Calculated properties

Task: estimate the r2SCAN+rVV10 result for a surface O atom (bonded to 3 Hf; 0.5 Å below the surface's top heavy atom; one of 6 alike) of bare monoclinic HfO2(-111).
Answer: minimum O–Hf bond length 2.07 angstrom and longest O–Hf bond length 2.26 angstrom

Task: estimate the rev-vdW-DF2 result for atomic B adsorbed on Si-terminated CoSi2(111) (remark: this method missed its lab check).
Answer: E_form using BH₃ gas and H₂ gas as references -0.17 eV

Task: estimate the binary-encounter-Bethe (BEB) theory on Hartree-Fock orbitals with an ωB97M-V threshold result for gaseous RuCp(SiH3)(CO)2 (name: dicarbonyl(cyclopentadienyl)(silyl)ruthenium) (remark: not checked against measurements; Hartree-Fock's electronic state may differ from DFT's).
Answer: total EI cross section (10 eV) 0.328 Å², total EI cross section (12 eV) 1.19 Å², total EI cross section (15 eV) 3.35 Å², total EI cross section (20 eV) 7.82 Å², total EI cross section (30 eV) 15.4 Å² and total EI cross section (50 eV) 22.0 Å²

Task: estimate the transition-state theory on optB88-vdW//r2SCAN+rVV10 result for the reaction Ru(tmm)(CO)3 → Ru(tmm)(CO)2* + CO* (Ru(tmm)(CO)3 = tricarbonyl(trimethylenemethane)ruthenium) at a full inhibitor layer of butanethiol (bound by BuSH → C4H9S* + ½ H2; 6.1 per nm²) on clean Cu(111) (in-plane cell area 1.48 nm², pressure of the gas 10 Pa) (remark: not checked against measurements; a structure isn't fully relaxed; a surface atom is drawn up, over an unknown barrier; from a constrained structure, not a true saddle; the final products' energy is unknown; the inhibitors move aside, over an unknown barrier; with estimated vibrations).
Answer: log10 of the net turnover frequency in s⁻¹ at 150 °C, neglecting competing reactions -41.2, log10 of the net turnover frequency in s⁻¹ at 250 °C, neglecting competing reactions -33.4 and log10 of the net turnover frequency in s⁻¹ at 350 °C, neglecting competing reactions -28.1

Task: estimate the GGA-PBEsol result for the band of the Si-H stretch of SiH3 bonded to O (3 modes per cell) at the reacting site after the step O-H* + SiH3(NiPr2) → O-SiH3* + HNiPr2 on low-cristobalite SiO₂(101) (single-silanol coverage: 4.9 nm⁻²) (1.6 nm² surface cell) (remark: not checked against measurements; the product may have lower forms).
Answer: IR intensity per cell from the dynamic dipole normal to the surface 40 km/mol

Q: What does ωB97X-D3(BJ) give for gaseous TiF4(PH3) (name: tetrafluoro(phosphine)titanium)?
A: The Hirshfeld charge on Ti is 0.68 e, the Hirshfeld charge on each F atom is -0.23 e and the total Hirshfeld charge q of the PH3 moiety is 0.23 e.

Q: What does r²SCAN give for a pair made of substitutional Ge and substitutional O in diamond (C) (in the q = -2 charge state) (remark: such values missed their lab check)?
A: The carbon 1s initial-state chemical shift in binding energy, referenced to the perfect lattice and averaged over the 2 atoms in the lower-valued of 2 distinct sets lying 2.8 Å from the centre of the defect is -1.97 eV, the C 1s BE(defective) − BE(pristine), initial state only, 3-atom mean for the higher-valued of 2 kinds of site at 2.8 Å from the defect centre is -1.67 eV, the C 1s binding energy shift relative to defect-free bulk in the initial-state approximation (single atom 3.1 Å from the defect centre) is -1.62 eV and the initial-state chemical shift of the C 1s binding energy with respect to the defect-free host, averaged over 2 atoms located 3.2 Å from the center of the defect is -1.27 eV.

Task: estimate the rev-vdW-DF2 result for CH₂CHCH₂-precovered Mo(110) (2.7 CH₂CHCH₂ per nm²) with adsorbed CH₃O (supercell area of 1.12 nm²).
Answer: net Bader charge of the adsorbate -0.64 e, ΔΦ (after minus before adsorption) -0.30 eV and highest harmonic wavenumber of the adsorbate 2990 1/cm

Q: What does r2SCAN-D4//ωB97X-D3(BJ) give for the gas-phase dissociative ionization e⁻ + GeF4(py) → GeF4⁺ + pyridine + 2 e⁻ (py: pyridine) (remark: not checked against measurements)?
A: The reaction threshold energy from thermochemistry at 0 K is 15.18 eV.

Task: estimate the rev-vdW-DF2 result for an ordered monolayer of the sulfonic acid C8H18O3S (R-SO3H → RSO3* + ½ H2, R = octyl) on clean Ru(0001) (4.54 × 10¹⁴ molecules/cm², 2 per cell) (remark: this kind of calculation missed its lab check; such tilts were far too large).
Answer: mean chain tilt from the substrate normal 37 deg

Q: What does transition-state theory on rev-vdW-DF2//r2SCAN+rVV10 give for the reaction [C4H9S]* + MoO2Cl2 → Cl* + [C4H9S]MoO2Cl* at a full inhibitor layer of butanethiol (bound by BuSH → C4H9S* + ½ H2; 6.1 per nm²), less one molecule per cell, on clean Co(0001) (in-plane cell area 1.47 nm², pressure of the gas 10 Pa) (remark: not checked against measurements; a higher saddle may lie on the way; no saddle was found; the products lie above the transition state; with estimated vibrations)?
A: The log10 of the forward rate per site in s⁻¹ at 400 °C, ignoring the reverse reaction is 4.2.

Q: What does DD-PBE0 give for O_i in a-In-Ga-Zn-O (In:Ga:Zn = 2:3:1) (at a site where it rests at charge 0 as a peroxide ion, with O bonded to In at 2.13 Å, In at 2.19 Å, and O bonded to Ga at 2.00 Å, Zn at 2.01 Å, Fermi level at the conduction band minimum, against ½O2) (remark: a learned potential made the glass; not checked against measurements, and a related check on crystals missed; one site in one model)?
A: The energy required to form the defect in charge state 0 is 0.96 eV and the energy required to form the defect in charge state -2 is -1.55 eV.

Q: What does scalar-relativistic r2SCAN give for an isolated system of one neutral phosphorus atom and one neutral indium atom (lowest unrestricted SCF solution located) (remark: spin-contaminated, so the true ground state's may differ)?
A: The N↑ − N↓ at 0.6 Å separation is 0.00.

Q: What does optB88-vdW//rev-vdW-DF2 give for the reaction CHCHCHCHC* → CHCHCH* + CHC* on Al/Ni-terminated NiAl(110) (remark: the same calculation in rev-vdW-DF2 missed its lab check)?
A: The activation energy (E_a) relative to the adsorbed reactant state is 1.30 eV.

Q: What does B3LYP-D4/C-PCM give for the splitting of the SiF-Si bond by OH⁻ at a (111)-type corner atom of a water-solvated ten-atom silicon cage with dangling bonds saturated by hydrogen (3 additional explicit H₂O, etchant at 1 mol L⁻¹, associative reaction path) (remark: this method missed its lab check)?
A: The free-energy increase ΔG at 25 °C between the two states identified by ωB97M-V as setting the barrier is 56.0 kJ/mol.

Q: What does r2SCAN with HSE06 band edges give for B replacing O in bixbyite In₂O₃ (space group Ia3̄) (best-case growth conditions for incorporation, μ_B = -2.19 eV and μ_O = -3.07 eV with the elemental standard states as zero) (remark: not checked against measurements)?
A: The formation energy at the VBM for charge state +3 is -5.14 eV.

Task: estimate the ωB97M-V//ωB97X-D3(BJ) result for the fragmentation of gaseous ZnH(NiPr₂)⁺ to Zn(NiPr₂)⁺ and a neutral H atom (remark: not checked against measurements; a ground state's spin is unsure).
Answer: ΔE_diss(0 K) 3.30 eV

Q: What does HISS give for N replacing O in GaInO₄Zn (space group P2/m) (ordered-cation cell, O site, neighbours 2 Ga + 2 Zn, d_avg = 1.99 Å, M = 1 μB (q = +2), M = 2 μB (q = +1), metastable at q = +1) (remark: one charge is never the lowest (negative U); such values missed their lab check)?
A: The structural relaxation energy of the q = +2 state from the atomic positions of the q = +1 state is 1.23 eV, the mean number of phonons emitted (Huang–Rhys factor) on relaxing in charge state +2 from the charge +1 geometry is 46, the ħΩ (charge +2, +2/+1 configuration coordinate) is 23 meV, the ħΩ (charge +1, +2/+1 configuration coordinate) is 21 meV and the PL FWHM (0 K, hole capture, initial charge +1) is 0.49 eV.

Q: What does HSE give for Y replacing Si in 4H-CSi (space group P6₃mc) (4H polytype, charge 0, spin 1/2, on the quasi-cubic site of Si, about Cs symmetry, nucleus: Y with 5 C at 2.20 to 2.91 Å, part of the defect, 2.23 Å from the atom with the most spin) (remark: the isotropic part lacks core polarization)?
A: The ⁸⁹Y isotropic hyperfine coupling constant is -7.46 MHz and the anisotropic ⁸⁹Y hyperfine parameter b (A∥ = a + 2b) is -13.4 MHz.

Task: estimate the r2SCAN-D4//PBE0-D3(BJ) result for the gas-phase reaction Sn(NEt2)4 → Sn(NEt2)3 + NEt2 (remark: not checked against measurements).
Answer: DH_298 (bond dissociation enthalpy) 189.9 kJ/mol

Q: What does r²SCAN give for a pair made of H in an interstitial position and N in an interstitial position in Si (charge 0, C1 symmetry, atom: the defect's H, with 1 N as neighbours) (remark: the structure may be metastable in r2SCAN)?
A: The highest local vibrational mode (LVM) frequency with only this atom allowed to move is 3272 1/cm, the ν̃_E (intermediate-stiffness axis, all other atoms fixed) is 1220 1/cm and the Einstein-oscillator wavenumber ν̃_E for one atom vibrating along its axis of smallest force constant in an otherwise rigid lattice is 281 1/cm.

Q: What does LAK on r2SCAN geometries give for an O atom (bonded to 2 In and 2 Zn; 3.97 Å from the defect) at an O vacancy (charge 0; the missing O was bonded to 1 Ga and 2 Zn; nearest metals Ga at 1.6 Å, Zn at 1.6 Å, Zn at 2.8 Å, Zn at 3.0 Å and Zn at 3.3 Å) in non-crystalline In–Ga–Zn oxide with [In]:[Ga]:[Zn] = 2:1:1 (remark: such values missed their lab check; a learned potential made the glass)?
A: The oxygen-17 quadrupolar coupling C_Q is 1.67 MHz.

Q: What does rev-vdW-DF2 give for CHCHC(CHC)CHC* → CCHCCHC* + C₂H₂* on Ni(111) (remark: this method missed its lab check)?
A: The activation energy (E_a) relative to the adsorbed reactant state is 0.89 eV.

Task: estimate the r²SCAN result for Mo_i in a-SiOCN:H (11% H) (charge q = +1, E_F − E_VBM = E_g/2, mean of the per-cell minimum-energy sites) (remark: not checked against measurements; the glass is a bond-switching model).
Answer: formation energy with μ_Mo = E(bulk Mo) 3.91 eV and solution energy referenced to the isolated Mo atom -1.71 eV

Task: estimate the rev-vdW-DF2 on r2SCAN+rVV10 geometries result for the reaction Si-O + NH3 → Si-NH2 + H-O of one molecule with one Si-O bond in Si₄O₅N₂ in non-crystalline form (for one representative 1.62 Å Si–O bond, attacked Si coordinated by 3 O and 1 N, leaving O by 2 Si, Si–O–Si angle 124°) (remark: barely checked against measurements; a learned potential made the glass; probably about 0.2 eV too low, to judge by coupled cluster on molecules; the attacked bond doesn't fully break).
Answer: transition-state energy relative to the gas-phase molecule and pristine glass 2.16 eV and E_a (from the molecule's lowest state next to the bond) 2.33 eV

Q: What does scalar-relativistic r2SCAN give for an isolated system of one neutral helium atom and one neutral cadmium atom (in the lowest electronic state located)?
A: The E(HOMO) at a distance of 0.7 Å is -3.79 eV, the E(HOMO) at a distance of 0.8 Å is -3.73 eV, the E(HOMO) at a distance of 0.9 Å is -3.74 eV, the E(HOMO) at a distance of 1 Å is -3.86 eV, the E(HOMO) at a distance of 1.1 Å is -4.03 eV and the E(HOMO) at a distance of 1.2 Å is -4.21 eV.

Q: What does ωB97M-V/SMD//B3LYP-D4 give for the aqueous cleavage of the Si-O bond of Si(OH)-O at a corner of the prism Si6O9, on the edge between its two triangles, whose other corners bear H (a cluster model of SiO2) by HF (3 additional explicit H₂O, etchant at 1 mol L⁻¹, associative reaction path) (remark: this method missed its lab check)?
A: The E_el(reactant complex) − E_el(separated reactants) is -30.4 kJ/mol, the electronic energy of the first transition state (Si-F bond formation) relative to the separated reactants is -8.6 kJ/mol, the electronic energy of the first intermediate (adduct) relative to the separated reactants is -28.1 kJ/mol, the second-step (2 H transfers) transition-state electronic energy relative to the reactants at infinite separation is 0.4 kJ/mol, the electronic energy of the second intermediate (adduct) relative to the isolated reactants is -0.1 kJ/mol and the electronic energy of TS3 (Si-O bond cleavage) relative to the separated reactants is 0.1 kJ/mol.

Task: estimate the RPBE result for Cu on Pt's site next to a vacancy of Pt in Pt (space group Fm-3m) (in the lowest form on its migration path) (remark: a rival form or path lies close; the same calculation in PBEsol missed its lab check).
Answer: Ω_rel -10.0 Å³

Task: estimate the ωB97X-D3(BJ) result for gaseous [MgF2]2 (name: magnesium difluoride dimer).
Answer: zero-point vibrational energy 0.270 eV, minimum harmonic frequency ω_min 43 1/cm and highest harmonic vibrational frequency 792 1/cm

Task: estimate the r2SCAN+rVV10 result for TiO₂:Hf (rutile, 1 Hf_Ti in 16 f.u.) (stress-free, space group Fmmm, the ideal rutile cell's axes a ≤ b) (remark: not checked against measurements; functionals disagree on whether it's polar; undoped rutile TiO2 comes out much too soft; includes local shifts around the defects).
Answer: ionic polarization calculated from formal charges 0.0 μC/cm2

Q: What does PBE0-D3(BJ) on r2SCAN+rVV10 geometries give for the reaction Si-N + H2S → Si-SH + H-N of one molecule with one Si-N bond in amorphous Si3N4 (at one 1.65 Å bond picked as typical, with the attacked Si bonded to 4 N, and the leaving N to 2 Si at an angle of 129° to the bond) (remark: the same calculation in r2SCAN+rVV10 missed its lab check on reaction energies; a learned potential made the glass; other bonds change too; the attacked bond doesn't fully break)?
A: The reaction energy relative to the gas-phase molecule and the pristine glass (negative = exothermic) is 1.74 eV.

Q: What does rev-vdW-DF2//r2SCAN+rVV10 give for SF₆ on unpassivated GaN(101̄0) (coverage 1.01 per nm², reacted: split into SF3 (on N), F (on N) and 2 × F (on Ga), 3 S-F bonds opened) (remark: not checked against measurements; other products may be lower)?
A: The reactive adsorption energy from the gas (negative if exothermic) is -2.63 eV.